{"compound": "γ-InSe (R3m) with 6.25 % of the Se atoms substituted by P, i.e. 1.1×10²¹ P per cm³", "system": "bulk layered crystal, periodic array of neutral dopants, site beside 3 In (in its layer's lower half, along z), at the undoped r2SCAN+rVV10 lattice, site symmetry 3m, no spin-orbit coupling", "method": "LAK on r²SCAN+rVV10 geometries", "remark": "not checked against measurements; another form is close in energy, and other methods may prefer it", "number of valence-band holes per acceptor": 1}